Calculated properties

| Crystal | Space group | Functional | Harmonic mean of the directional hole effective masses [m_0] |
|---|---|---|---|
| Rb2GeBr2I2 | I4/mmm | LAK | 0.209 |